Crystal  Case  Theory  Remark  Result
OH-terminated SiO2(101) (α-cristobalite, single silanols, 4.9 OH nm⁻²)  etch step (*NH)SiF2(CH3) + HCl(g) → *NH2 + SiClF2(CH3)(g) (HCl breaking the last Si-N back bond), in-plane cell area of 1.63 nm²  HSE06-D3(BJ)//r2SCAN+rVV10  r2SCAN+rVV10 missed its lab check on barriers; a higher saddle may lie on the way; the saddle covers only a later part of the step; the saddle covers only part of the step  reverse barrier (from the adsorbed products) 0.55 eV
near-interfacial V_O in an amorphous Al2O3/SiO2 bilayer, both layers amorphous  6.1 Å into the amorphous SiO2 from interface 1, total charge 0, reaction: among the atoms of Si-Si + H2O, a step that breaks O-H and forms Si-H  RPBE  one path at one site in one model; a more direct path may be much lower; may include a change elsewhere in the stack; the top is that of the reactants' approach, before the bond breaks; the bond breaks after this top; not checked against measurements  reverse barrier 2.95 eV
regular N atom near the interface of nitrided SiO2 on the polar faces of 4H-SiC  1.0 Å into the 4H-SiC from interface 2, the C face, (000-1), of 4H-SiC against nitrided SiO2, total charge +1, reaction: H in a bond of the channel → H on the interface's N  HSE06  one path at one site in one model; not checked against measurements  reverse barrier 0.87 eV
Ge(100)-(2×1), with one H on each dimer atom  etch step (*Ge)GeI3 → *GeI + GeI2(g) (GeI2 leaving; once the site has reacted with 2 HI), 1.28 nm² cell  HSE06-D3(BJ)//r2SCAN+rVV10 with a ωB97M-V cluster correction  r2SCAN+rVV10 missed its lab check on barriers; may include the relief of strain in an etched pit  reverse barrier (from the adsorbed products) 0.36 eV
NH2/NH3-terminated GaN(0001) (3:1 ratio, one ligand on every top Ga)  etch step *Ga + *NH2 + HI(g) → *Ga-I + NH3(g) (HI turning NH2 into NH3), cell area 1.05 nm²  RPBE//r2SCAN+rVV10  not checked against measurements; a higher saddle may lie on the way; the polar slab has an unscreened field; the saddle covers only a later part of the step; the saddle covers only part of the step; the saddle may be that of another motion  reverse barrier (from the adsorbed products) 0.75 eV
hydroxylated bixbyite In2O3(111), with 3.4 bridging OH per nm²  reaction OH* + EtSH → SEt* + H2O (surface group's replacement), 1.78 nm² cell  rev-vdW-DF2//r2SCAN+rVV10  not checked against measurements; a barrierless path may exist; a higher saddle may lie on the way; the saddle covers only a later part of the step; the saddle covers only part of the step  reverse barrier (from the adsorbed products) 0.53 eV
a Si dangling bond (backed by two Si and one O) near the interface of Al2O3 on Si(001)  0.6 Å into the Si from interface 1, the upper (001) face of Si against Al2O3, total charge 0, reaction: Si• + H2S → Si-SH + H  HISS  one path at one site in one model; the bonds that change differ from those named; the released atom ends up bonded, not free; only one step of a longer route, starting from an intermediate; not checked against measurements  reverse barrier 0.35 eV
clean TiN(100)  etch step *NH2 + *NH → *N + NH3(g) (NH3 forming from NH2 and a neighbouring NH; once the site has reacted with 3 HF), cell area 1.16 nm²  r2SCAN+rVV10  not checked against measurements; a higher saddle may lie on the way; the initial surface may have a lower form; the reference surface relaxed to a lower form; the saddle covers only a later part of the step; the saddle covers only part of the step  reverse barrier (from the adsorbed products) 1.45 eV
near-interface oxygen vacancy in a-HfO2/a-SiO2, structural model 2  1.2 Å into the amorphous SiO2 from interface 1, total charge 0, reaction: Si-Si + HF → Si-F + H-Si  HSE06  one path at one site in one model; an end point may not be fully relaxed; may include a change elsewhere in the stack; the products have a lower arrangement; not checked against measurements  reverse barrier 1.97 eV
a Si dangling bond (backed by three Si) near the interface of HfSiO4 on Si(001)  0.5 Å into the Si from interface 2, the lower (001) face of Si against HfSiO4, total charge +1, reaction: Si-H → bare Si + H in a nearby bond  r2SCAN  one path at one site in one model; the same calculation in HSE06 missed its lab check  reverse barrier 0.50 eV
SiO2 on (001) silicon  Si dangling bond (backed by three Si, a centre of the Pb family) near the interface, 0.9 Å into the Si from interface 1, total charge -1, reaction: Si-H + H in a bond of the channel → bare Si + H2  HISS  one path at one site in one model; the bonds that change differ from those named; the same calculation in HSE06 missed its lab check  reverse barrier 0.65 eV
GeO2/Ge(001) interface with a nearby oxygen vacancy  1.9 Å into the amorphous GeO2 from interface 1, total charge 0, reaction: Ge-Ge + H2O → Ge-OH + H-Ge  r2SCAN  one path at one site in one model; may include a change elsewhere in the stack; the products have a lower arrangement; not checked against measurements  reverse barrier 0.99 eV; reaction energy (final less initial state) 0.66 eV